DFT results

crystal	system	theory	remark	result
GeSe₂ in non-crystalline form	one triplet O2 molecule, transition state with closest guest–host pair O···Se at 2.76 Å, in one cell's bottleneck centred 2.12 Å from the nearest atom of the glass without the guest	r²SCAN+rVV10	a learned potential made the glass; the search can miss sites where the gas takes an electron or reacts; the top is approximate, as no saddle converged	harmonic wavenumber of the guest with the glass held still (highest mode) 1480 cm-1; harmonic wavenumber of the guest with the glass held still (2nd highest mode) 190 cm-1; harmonic wavenumber of the guest with the glass held still (3rd highest mode) 180 cm-1; harmonic wavenumber of the guest with the glass held still (4th highest mode) 120 cm-1; harmonic wavenumber of the guest with the glass held still (5th highest mode) 90 cm-1
Ga₂O₃ in non-crystalline form	one triplet O2 molecule, static, min.-energy site, 1 cell, d(center–nearest atom) = 2.37 Å in pristine glass, min. contact d(O···O) = 2.39 Å	r²SCAN+rVV10	a learned potential made the glass; the search can miss sites where the gas takes an electron or reacts	harmonic wavenumber of the guest with the glass held still (highest mode) 1570 cm-1; harmonic wavenumber of the guest with the glass held still (2nd highest mode) 260 cm-1; harmonic wavenumber of the guest with the glass held still (3rd highest mode) 200 cm-1; harmonic wavenumber of the guest with the glass held still (4th highest mode) 170 cm-1; harmonic wavenumber of the guest with the glass held still (5th highest mode) 160 cm-1; harmonic wavenumber of the guest with the glass held still (6th highest mode) 120 cm-1
MgAl₂O₄ in non-crystalline form	one triplet O2 molecule, at rest in the lowest-energy site of one cell, centered 2.29 Å from the nearest atom of the pristine glass, shortest contact O–Mg 2.24 Å	r²SCAN+rVV10	a learned potential made the glass; bonds of the glass change; the search can miss sites where the gas takes an electron or reacts	harmonic wavenumber of the guest with the glass held still (highest mode) 1510 cm-1; harmonic wavenumber of the guest with the glass held still (2nd highest mode) 240 cm-1; harmonic wavenumber of the guest with the glass held still (3rd highest mode) 210 cm-1; harmonic wavenumber of the guest with the glass held still (4th highest mode) 180 cm-1; harmonic wavenumber of the guest with the glass held still (5th highest mode) 150 cm-1; harmonic wavenumber of the guest with the glass held still (6th highest mode) 110 cm-1
SnO₂ in non-crystalline form	one Ne atom, at one cell's bottleneck, in a ring of 6 Sn and 6 O atoms, centred 1.53 Å from the nearest atom of the undisturbed glass, closest contact Ne to O 2.14 Å, at the transition state	r²SCAN+rVV10	a learned potential made the glass; bonds of the glass change	harmonic wavenumber of the guest with the glass held still (highest mode) 400 cm-1; harmonic wavenumber of the guest with the glass held still (2nd highest mode) 300 cm-1